Calculated properties

Calculations on xenotime-type ScAsO₄ with DFT-r2SCAN yield a volume of 11.5 Å³/atom.
With DFT-r2SCAN, we obtain for Be16BC7 (space group R-3m) a volume of 6.9 Å³/atom.